At the RPBE level, Ta at the Σ5 (001) twist grain boundary in fcc Rh (one solute atom per 0.72 nm²) (remark: the same calculation in r2SCAN missed its lab check) shows a segregation energy at the preferred site with respect to the substitutional position in bulk Rh (negative = exothermic) of -0.17 eV.